DFT results

| crystal | space group | functional | remark | net magnetic moment [μB/atom] |
|---|---|---|---|---|
| Gd$_3$AlO | Pm$\bar{3}$m | r2SCAN meta-GGA | - | 0.00 |
| Ga$_2$Te$_3$ (gallium sesquitelluride) | Imm2 | r2SCAN meta-GGA | - | 0.00 |
| MoTeO$_6$ | P2$_1$ | r2SCAN+U | - | 0.00 |
| Ni$_3$In$_2$Sb | Cmcm | r2SCAN meta-GGA | - | 0.00 |
| Cu2SiSe3 | Cc | r2SCAN meta-GGA | - | 0.00 |
| strontium acetylide-II | C2/c | r2SCAN+rVV10 | - | 0.00 |
| Mo$_2$TcGe$_3$Si$_3$ | Pnma | r2SCAN meta-GGA | - | 0.00 |
| TaMo2Te5I | Pmmn | r2SCAN meta-GGA | - | 0.00 |
| Ba$_2$YF$_7$ | C2/c | r2SCAN meta-GGA | - | 0.00 |
| BaIn$_2$SiSe$_2$S$_4$ | Fdd2 | HSE06+D3 | - | 0.00 |
| Mg$_{26}$O$_{25}$ | R$\bar{3}$ | r2SCAN meta-GGA | - | 0.00 |
| NiIr$_2$Ge$_6$ | P$\bar{3}$m1 | r2SCAN meta-GGA | - | 0.00 |
| Co2BeZn | P4/mmm | r2SCAN meta-GGA | - | 0.64 |
| Ti$_{30}$WMo$_6$N$_{39}$ | P3 | r2SCAN meta-GGA | - | 0.00 |
| HP1-SiS2 | P21/c | r2SCAN meta-GGA | - | 0.00 |
| Sc$_3$Zr$_3$Ni$_2$ | Amm2 | BEEF-vdW | - | 0.00 |
| Fe$_2$SbTe$_3$ | P2$_1$ | r2SCAN meta-GGA | - | 0.00 |
| TaMoSi$_2$N$_5$ | P$\bar{6}$m2 | r2SCAN meta-GGA | - | 0.00 |
| CdNiSi2O6 | C2/c | r2SCAN+U | - | 0.00 |
| NaMgAl3TiSi2O12 | C2, No. 5 | r2SCAN meta-GGA | - | 0.00 |
| ZnRe2N4 | Pnnm | r2SCAN meta-GGA | - | 0.00 |
| PbO (plumbous oxide) | Ibam | r2SCAN meta-GGA | - | 0.00 |
| BiPdTe | P3m1 | vdW-DF-cx | - | 0.00 |
| MnFe$_4$Hg | P4/nmm | r2SCAN meta-GGA | - | 2.42 |
| CdBeO2 | Pna21 | HSE06 hybrid DFT | - | 0.00 |
| EuZn$_7$V$_{16}$O$_{48}$ | C2/m | r2SCAN meta-GGA | the magnetic order is undecided | 0.10 |
| HfNiSi | Pnma | r2SCAN meta-GGA | - | 0.00 |
| K2Ni3S4 | Fmmm | r2SCAN meta-GGA | - | 0.00 |
| Rb$_8$BaLa$_6$HfO$_{16}$ | C2/m | r2SCAN+rVV10 | - | 0.00 |
| Nb$_2$SiBAs$_2$ | P$\bar{4}$m2 | r2SCAN meta-GGA | - | 0.00 |
| MnTaTe | F$\bar{4}$3m | r2SCAN meta-GGA | - | 0.00 |
| SrAcAlTiO6 | P42/mmc | r2SCAN meta-GGA | - | 0.00 |